Crystal & Symmetry & System & Theory & Result \\
\hline
RuPdSi$_4$ & R$\bar{3}$m, No. 166 & - & DFT-PBE & ΔH$_f$ -0.27 eV/atom \\
TaSiC$_2$ & P6$_3$mc, No. 186 & - & DFT-PBE & ΔH$_f$ 0.08 eV/atom \\
CoNiGeSi & Pmn2$_1$, No. 31 & (010) face, 5.3 Å thick film & PW91 & electronic density of states near the Fermi level (within about 0.2 eV) 1.031 states/eV per atom \\
AuCuSn$_2$ & Pnnm, No. 58 & (001) face, 4.4 Å thick film & DFT-PBE & nearest-neighbor distance averaged over all atoms 2.687 Å; geometric slab thickness excluding atomic radii 2.459 Å; shortest nearest-neighbor distance 2.672 Å \\